Calculated properties

With r2SCAN, we obtain for Al₁₂Rh₄Eu₃ [P6₃/mmc] an interband ε2 (0.5 eV) of 50, an interband ε2 (0.75 eV) of 38, an interband ε2 (1 eV) of 31, an interband ε2 (1.25 eV) of 22, an interband ε2 (1.5 eV) of 21 and an interband ε2 (2 eV) of 16.

Calculations on Zn₂PtLaSi [Imm2] with r2SCAN yield a width of hyperbolic range of 0.00 eV and a mean interband ε2 from 800 to 2500 nm of 31.

Calculations on Ca4RhAu [C2/c] with r2SCAN yield a volume of 28.3 Å³ per atom.

With r2SCAN, we obtain for LuRuGe [Pnma] an absorption of a small sphere in water (400 to 700 nm) of 15 μm²/μm³ and an absorption of a small sphere in water (700 to 1350 nm) of 5.5 μm²/μm³.

With r2SCAN+rVV10 shifted to the HSE06 gap, we obtain for InBi₂Rb₃S₆ [C2/m] a theoretical onset above band gap of 0.56 eV, an onset of direct absorption at 10 per μm of 3.16 eV, a direct absorption at 589 nm of 0.00 per μm and an efficiency of an ideal solar cell 0.5 μm thick by direct absorption of 4.4 %.

Calculations on Cu₉Mg₂Ho [P6₃/mmc] with r2SCAN yield a resistivity times mean free path along worst axis of 20.7 ×10⁻¹⁶ Ω m².

With r2SCAN, we obtain for Sc₆SbS₅ [C2/m] a mean Bader basin volume (Sc) of 11.1 Å³, a mean Bader basin volume (Sb) of 33.6 Å³ and a mean Bader basin volume (S) of 25.5 Å³.

Calculations on La₂SF₄ [R3̄m] with HSE06 yield a theoretical least direct gap of 4.85 eV and a theoretical band gap with spin-orbit coupling of 4.81 eV.